DFT results

formula & system & theory & remark & ΔΔE_ads vs. clean surface (positive = weaker binding) [eV] \\
\hline
H2* on dmbd-precovered Ru(10-15) (1.8 dmbd/nm²) & 1.69 nm² cell, dmbd: 2,3-dimethylbutadiene & RPBE//rev-vdW-DF2 & the same calculation in rev-vdW-DF2 missed its lab check on clean surfaces; an adsorbed state may be short-lived; it may split as it lands; the clean surface's cell may differ in width & 0.08 \\